First-principles data

With rev-vdW-DF2, we obtain for Ti(cyclo[CCHCHCHCH])Cp adsorbed on N/Ti-terminated TiN(100) a shortest bond from adsorbate Ti to surface N of 2.25 Å, a shortest bond from adsorbate Ti to surface Ti of 3.23 Å, a shortest bond from adsorbate C to surface Ti of 2.11 Å, a shortest bond from adsorbate H to surface Ti of 2.11 Å, a longest Ti-C bond length within the adsorbate of 2.50 Å and a longest C-C bond length within the adsorbate of 1.44 Å.

Calculations on the aqueous conversion of [Bi(NH3)4(H2O)4]³⁺ (distorted dodecahedral, singlet) to [Bi(NH3)4(H2O)]³⁺ (square pyramidal, singlet) (balanced by liquid water) with PBE0-D3(BJ)/SMD//B3LYP-D4 with no outer waters (remark: not checked against measurements) yield a standard Gibbs energy change at 25 °C of -6.2 kJ/mol.